Calculated properties

When 1H-WSe2 monolayer (free-standing) with two nearest-possible Se vacancies on opposite faces, plus one Ar atom (in its physisorption well) is calculated with HSE06-D3(BJ) on r2SCAN+rVV10 geometries, the calculated zone-center energy gap in a periodic sheet of 79 atoms is 1.68 eV.
When initially bare Ag(111), after adsorbing 1.2 O per nm² (0.86 nm² cell) is calculated with r2SCAN+rVV10 (remark: from a provisional projection), the average O-Ag ICOHP for added O at an fcc hollow site bonded to 3 Ag is -1.94 eV and the average O-Ag bond order (ICOBI) for added O at an fcc hollow site bonded to 3 Ag is 0.30.
When the surface reaction Ti(CH3)2(ads) + H(ads) → Ti(CH3)(ads) + CH4(ads) on Si/Ti-terminated Ti5Si3(0001) is calculated with rev-vdW-DF2 (remark: this method puts whole depositions too far uphill; the program warned about an electronic state), the reaction energy relative to isolated adsorbed species, without coadsorbate interactions is 1.28 eV.
We ran HSE06 on r2SCAN geometries on a Zn atom (bonded to 3 O; to 4 O without the defect; 2.30 Å from the defect) at an O vacancy (charge +2; the missing O was bonded to 1 In and 4 Zn; nearest metals Zn at 2.0 Å, Zn at 2.1 Å, Zn at 2.3 Å, In at 2.4 Å and Zn at 3.0 Å) in amorphous In-Zn oxide (In:Zn = 1:3) (remark: such values missed their lab check; a learned potential made the glass; includes a lasting rearrangement of the glass) and found that its C_Q (e²qQ/h) of ⁶⁷Zn is 50.3 MHz.
We ran r2SCAN on a free-standing wire, 1.02 nm across and running along [10-10], of titanium (Ti) [P6_3/mmc, no. 194] (24 atoms per repeat) (remark: not checked against measurements; magnetic here, unlike the bulk, perhaps spuriously) and found that its energy ΔE above the bulk crystalline phase (T = 0 K) is 0.916 eV atom⁻¹ and its excess energy per unit nominal surface area at 0 K is 2.16 J m⁻².
When the band of the skeletal bend at Si bonded to three F and Ir (the lower in wavenumber of 2 such; 2 modes per cell) at the reacting site before the step F* + SiF3* → SiF4 (earlier: SiF4 dissociates at its bond to F) on bare Ir(111) (1.0 nm² cell) is calculated with r2SCAN+rVV10 (remark: such values missed their lab check in r2SCAN+rVV10), the position of the band's lowest-lying mode in the harmonic approximation is 309 cm-1 and the harmonic wavenumber of the highest mode in the band is 318 cm-1.
When a Si atom (bonded to 1 O at 1.66 Å and 3 Si at 2.32 to 2.35 Å; 4.9 Å from the defect's centre; 1.1 Å into the Si from the interface) at interstitial H (charge -1; 0.3 Å into the Si from the interface) in a stack of SiO2 on Si(110) is calculated with r2SCAN ΔSCF on HSE06 geometries (remark: atoms' shifts narrowly missed their lab check; one small model of the interface; the frozen core made Si's shifts 12% too large in test molecules), the Si 2p XPS chemical shift from the mean binding energy inside the defect-free silicon is 0.43 eV.
We ran HSE06 on r2SCAN+rVV10 geometries on magnesium- and zirconium-codoped wurtzite AlN, with 16.7% and 16.7% of cation sites occupied, respectively ((0001) film at +3% biaxial strain, one quasi-random Al32Mg8Zr8N48 cell, lowest unconstrained path found for polarization reversal in 48 formula units) (remark: not checked against measurements) and found that its barrier height for polarization switching is 43.5 meV per formula unit.
When the reactant complex of the gas-phase reaction Ru(C2H5)Cp(CO)2 + Si(OH)3(Si(OH)3) → Ru(Si(OH)3)(C2H5)(CO)2 + Si(OH)3(cyclo[CHCHCHCHCH]) (singlet; second reactant: a molecular model of an oxygen vacancy, which is an Si-Si bond; surface modeled: silica) is calculated with r2SCAN-D4//ωB97X-D3(BJ) (remark: not checked against measurements), the relative enthalpy ΔH at 298 K (isolated reactants taken as zero) is -34.3 kJ/mol.
We ran optB88-vdW//rev-vdW-DF2 on the surface reaction CoCl2(a) → CoCl(a) + Cl(a) on the Si termination of CoSi2(111) in the presence of 16.1 preadsorbed Si atoms per nm² (1.12 nm² cell) (remark: the same calculation in rev-vdW-DF2 missed its lab check on clean surfaces' barriers; it may split as it lands) and found that its transition-state energy relative to the adsorbed reactant is 0.77 eV.
We ran rev-vdW-DF2 on the reaction MoO2Cl2* → MoO2Cl* + Cl* on Si-terminated Mo3Si(110) precovered with 5.9 I per nm² (1.35 nm² cell) (remark: this method missed its lab check on clean surfaces' barriers; the barrier may be far too high, as the path may not begin at the reactant's lowest pose; the layer rearranges into a higher form than its reference, and a lower one may exist; it binds differently on the clean surface) and found that its difference in gas-referenced transition-state energy between the covered and clean surfaces (covered − clean) is 3.05 eV.
When the band of the N-C stretch of CH3 bonded to N (mixed with the C-C stretch of CH3 bonded to C; the 3rd highest in wavenumber of 3 such; 2 modes per cell) at the reacting site after the step N-H* + Hf(NEtMe)4 → N-Hf(NEtMe)3* + HNEtMe on (0001) face of beta-Si3N4 carrying 6.0 NH2 sites and 6.0 NH sites per nm² (1.5 nm² cell) is calculated with r2SCAN+rVV10 (remark: such values missed their lab check in r2SCAN+rVV10; the product may have lower forms), the position of the band's lowest-lying mode in the harmonic approximation is 995 cm-1 and the harmonic wavenumber of the highest mode in the band is 1006 cm-1.
When an isolated slab with 2 metal-atom layers built from bulk ferroelectric Pca21 HfO2 in the (010) orientation (polar axis c, in-plane lattice relaxed, with areas as cut, bare) is calculated with one-shot HSE06 on r2SCAN+rVV10 orbitals and geometries (remark: not checked against measurements; the film left that phase as it relaxed, and what it became depends on the search), the surface excess energy per unit area relative to the parent crystal, averaged over both sides is 0.672 J m⁻² and the total energy relative to the bulk m-phase (P21/c) is 624.3 meV per cation.
When Mg on Si's site next to interstitial Li in alpha-quartz SiO2 [P3221] (charge +1, spin 1, about C2 symmetry, nucleus: Si with 4 O at 1.60 to 1.63 Å, 3.69 Å from the atom with the most spin, mean of 2 alike) is calculated with HSE06 (remark: the ground state is unsure; the isotropic part lacks core polarization), the Si-29 contact hyperfine constant is 1.57 MHz and the A_dip(²⁹Si) (A∥ = A_iso + 2A_dip) is -0.20 MHz.
When substitutional Sc on the C site (Sc(C)) in 4H-silicon carbide (4H polytype, hexagonal (h) C site, charge +3, 2 unpaired electrons, Sc relaxed off the site, like an interstitial beside a vacancy) is calculated with PBEsol (remark: from a small supercell, whose images affect the defect strongly), the on-site force constant of Sc along the softest direction is 15.4 eV/Å², the on-site force constant of Sc along the intermediate principal axis is 24.4 eV/Å² and the maximum principal value of the onsite force-constant tensor Φ_ii of the scandium atom is 26.6 eV/Å².
We ran HSE06 on r2SCAN geometries on an In atom (bonded to 6 O; 3.68 Å from the defect) at an O vacancy (charge 0; the missing O was bonded to 4 In; nearest metals In at 2.0 Å, In at 2.0 Å, In at 2.5 Å, In at 2.6 Å and In at 3.3 Å) in a-InZnO (In:Zn = 2:1) (remark: such values missed their lab check, which had only other elements; a learned potential made the glass; it may ionize in a larger cell; includes a lasting rearrangement of the glass) and found that its ¹¹⁵In NMR quadrupolar coupling parameter C_Q is -203 MHz.
When vacancy-assisted In migration in titanium disilicide (TiSi2) [Cmcm, no. 63] (on Si's site, paired with a vacancy of Si, axes a < c < b) is calculated with PBEsol on r2SCAN geometries (remark: the same calculation in r2SCAN missed its lab check), the activation energy of diffusion at a fixed vacancy concentration is 0.51 eV.
When gaseous ReO(NH2) (name: amidooxorhenium) is calculated with binary-encounter-Bethe (BEB) theory on G0W0 levels//ωB97X-D3(BJ) (remark: not checked against measurements), the maximum total EI cross section is 10.5 Å² and the electron energy at the ionization cross section maximum is 74 eV.
When the reaction Ge-O + NH3 → Ge-NH2 + H-O of one molecule with one Ge-O bond in GeO2 (amorphous) (at one 1.76 Å bond picked for a low product, with the attacked Ge bonded to 4 O, and the leaving O to 2 Ge at an angle of 142° to the bond) is calculated with rev-vdW-DF2 on r2SCAN+rVV10 geometries (remark: barely checked against measurements; a learned potential made the glass; probably about 0.2 eV too low, to judge by coupled cluster on molecules), the energy of the transition state with respect to the separated reactants (free molecule and glass) is -0.11 eV and the activation energy E_a from the lowest-energy pre-reaction state at the bond is 0.59 eV.
When the B interstitial (B(i)) in AlSc [Pm-3m, no. 221] (most stable site, B next to 2 Al and 4 Sc, B taken from B2H6 with release of H2) is calculated with r2SCAN+rVV10 on rescaled r2SCAN geometries (remark: not checked against measurements), the energy of solution ΔE_sol (ZPE not included) is 1.02 eV and the impurity solution energy after r2SCAN zero-point correction is 0.70 eV.
When the H-Be pair (H(i)–Be(Ga)) in monoclinic gallium(III) oxide (charge +1, spin 1/2, on the Ga site with 4 O at a mean 1.84 Å, about C1 symmetry, nucleus: Ga with 4 O at 1.81 to 1.93 Å, 1.93 Å from the atom with the most spin) is calculated with r2SCAN on HSE06 geometries (remark: the isotropic part lacks core polarization; in a test radical the isotropic part was over 25% off the all-electron value), the Fermi contact term for ⁶⁹Ga is -67.8 MHz and the dipolar hyperfine coupling T(⁶⁹Ga) (A∥ = A_iso + 2T) is -1.38 MHz.
We ran ωB97M-V/SMD//B3LYP-D4 on the reaction H3PO4 + Ta(O)(OH)2(NHTa(O)(OH)2) → Ta(O)(OH)2(OP(O)(OH)2) + Ta(O)(OH)2(NH2) in aqueous solution (undissociated molecules at 1 mol/L in pure water, no explicit solvent) (remark: checked against only a few measurements) and found that its ΔG_rxn at 25 °C is -52.5 kJ/mol and its E_el(products) − E_el(reactants) is -52.9 kJ/mol.
When aqueous-phase [Ru(C2H7NO)2(H2O)2]2+ (octahedral, singlet, ligand bound by 2 alcohol OH and 2 amine N, protonated at coordinated alcohol O ×2; ligand, in any protonation state: ethanolamine) is calculated with ωB97M-V/SMD//B3LYP-D4 with no outer waters, the Ru–ligand Wiberg bond order (amine N donor) is 0.44, the lowest Wiberg bond order from Ru to the ligand's alcohol OH is 0.24, the highest Wiberg bond order from Ru to the ligand's alcohol OH is 0.29, the smallest WBI between Ru and a coordinated water molecule is 0.23 and the largest Ru–O(water) Wiberg bond index is 0.28.
We ran ωB97M-V/SMD//B3LYP-D4 with no outer waters on the aqueous conversion of [Sc(C4H3O6)(H2O)4] (distorted capped trigonal prismatic, singlet, ligand bound by 1 alcohol O and 2 carboxyl O, protonated at alcohol O) to [Sc(C4H4O6)(OH)(H2O)2] (octahedral, singlet, ligand bound by 1 alcohol OH and 2 carboxyl O, protonated at alcohol O and coordinated alcohol O) (balanced by liquid water; ligand, in any protonation state: L-tartrate) (remark: not checked against measurements) and found that its ΔG° at 25 °C is 1.7 kJ/mol.